Simulation summary

TiN (100), bare, bis(ethylcyclopentadienyl)ruthenium adsorbed on a full inhibitor layer of diethyl sulfide (bound by Et2S → C2H5S* + C2H5*; 2.2 per nm²), less one molecule per cell,, 1.78 nm² cell, gas at 10 Pa / transition-state theory on r²SCAN+rVV10 (remark: not checked against measurements; with estimated vibrations) / log10 of the fractional coverage of physisorbed or chemisorbed intact molecules in equilibrium with the gas at 250 °C, not counting reactions -3.8
bare W(110), H2 adsorbed on a full inhibitor layer of pyrrole (bound by pyrrole → C4H4N* + ½ H2; 4.7 per nm²), 1.48 nm² cell, gas at 10 Pa / transition-state theory on rev-vdW-DF2//r²SCAN+rVV10 (remark: r2SCAN+rVV10 missed its lab check on layers' densities and losses) / log10 of the fractional coverage of physisorbed or chemisorbed intact molecules in equilibrium with the gas at 250 °C, not counting reactions -9.7
amorphous HfO2 with 6.7 F per nm², MoO2Cl2 adsorbed on a full inhibitor layer of butanethiol (bound by BuSH + F* → C4H9S* + HF; 4.2 per nm²), 1.19 nm² cell, gas at 10 Pa / transition-state theory on HSE06-D3(BJ)//r²SCAN+rVV10 (remark: not checked against measurements; one patch of a glass that a learned potential made; the slab has a lower form; with estimated vibrations) / log10 of the fractional coverage of physisorbed or chemisorbed intact molecules in equilibrium with the gas at 400 °C, not counting reactions -5.5
bare Cu(111), tricarbonyl(trimethylenemethane)ruthenium adsorbed on a full inhibitor layer of butyltrihydroxysilane (bound by Si(nBu)(OH)3 → SiC4H11O3* + ½ H2; 5.4 per nm²), less one molecule per cell,, 1.48 nm² cell, gas at 10 Pa / transition-state theory on rev-vdW-DF2//r²SCAN+rVV10 (remark: not checked against measurements; the reference layer relaxed to a lower form; with estimated vibrations) / log10 of the fractional coverage of physisorbed or chemisorbed intact molecules in equilibrium with the gas at 250 °C, not counting reactions -11.3
α-cristobalite SiO₂(101) slab terminated with NH₂ at 4.9 groups/nm², tetrakis(ethylmethylamido)hafnium adsorbed, 1.63 nm² cell, gas at 10 Pa / transition-state theory on rev-vdW-DF2//r²SCAN+rVV10 (remark: not checked against measurements; the slab has a lower form; the surface is metastable, as it has a lower form) / log10 of the fractional coverage of physisorbed or chemisorbed intact molecules in equilibrium with the gas at 250 °C, not counting reactions -11.4
clean ruthenium (0001) surface, dicobalt hexacarbonyl tert-butylacetylene adsorbed on a full inhibitor layer of aniline (bound by aniline → C6H6N* + ½ H2; 1.9 per nm²), 1.57 nm² cell, gas at 10 Pa / transition-state theory on rev-vdW-DF2//r²SCAN+rVV10 (remark: not checked against measurements; with estimated vibrations) / log10 of the fractional coverage of physisorbed or chemisorbed intact molecules in equilibrium with the gas at 250 °C, not counting reactions -6.7
clean molybdenum (110) surface, MoO2Cl2 adsorbed on a full inhibitor layer of benzenethiol (bound by PhSH → C6H5S* + ½ H2; 2.0 per nm²), 1.54 nm² cell, gas at 10 Pa / transition-state theory on rev-vdW-DF2//r²SCAN+rVV10 (remark: not checked against measurements; the inhibitors move aside, over an unknown barrier; with estimated vibrations) / log10 of the fractional coverage of physisorbed or chemisorbed intact molecules in equilibrium with the gas at 400 °C, not counting reactions -0.4